Calculated properties

Crystal & Space group & Case & Theory & Result \\
\hline
BiMnHf & P4/nmm & - & DFT-r2SCAN & density 11.60 g/cm³; energy above competing phases 179 meV/atom; cohesive energy 3.97 eV/atom; states at Fermi level 0.35 per eV per atom \\
BaSrZrNbO6 & P3 & - & DFT-r2SCAN & density 6.03 g/cm³; energy above competing phases 17 meV/atom; cohesive energy 6.64 eV/atom; states at Fermi level 0.10 per eV per atom \\
Cu₂O₃ & Fdd2 & - & DFT-r2SCAN & density 5.93 g/cm³; energy above competing phases 73 meV/atom; cohesive energy 3.81 eV/atom \\
Hf₂NaTe₃ & P-6m2 & - & DFT-r2SCAN & density 8.04 g/cm³; cohesive energy 4.27 eV/atom; states at Fermi level 0.651 per eV per atom \\
LuMgAlO4 & Pnma & - & DFT-r2SCAN & density 6.98 g/cm³; energy above competing phases 77 meV/atom; cohesive energy 6.36 eV/atom \\
Ag2Al2Te3S & C2 & - & r2SCAN+rVV10 & density 5.14 g/cm³; energy above competing phases 37 meV/atom; cohesive energy 3.55 eV/atom \\
Sc3PtCuAgSn2Sb & P3m1 & - & DFT-r2SCAN & density 7.45 g/cm³; cohesive energy 4.52 eV/atom \\
Al₅GaSb₂As₄ & P-4m2 & - & r2SCAN+rVV10 & density 4.20 g/cm³; energy above competing phases 28 meV/atom; cohesive energy 3.75 eV/atom \\
ZrAgS₂ & R3m & nonmagnetic calculation & DFT-r2SCAN & density 5.34 g/cm³; cohesive energy 4.79 eV/atom; states at Fermi level 0.437 per eV per atom \\
Mg₂N & P6₃mc & - & r2SCAN+rVV10 & density 2.25 g/cm³; energy above competing phases 158 meV/atom; cohesive energy 3.45 eV/atom; states at Fermi level 0.24 per eV per atom \\
Au2Zn & P-3m1 & - & DFT-r2SCAN & density 15.38 g/cm³; energy above competing phases 62 meV/atom; cohesive energy 2.89 eV/atom; states at Fermi level 0.26 per eV per atom \\
Pt₁₆Co₈BP₃ & P4mm & - & DFT-r2SCAN & density 15.52 g/cm³; energy above competing phases 72 meV/atom; cohesive energy 5.38 eV/atom; states at Fermi level 0.45 per eV per atom \\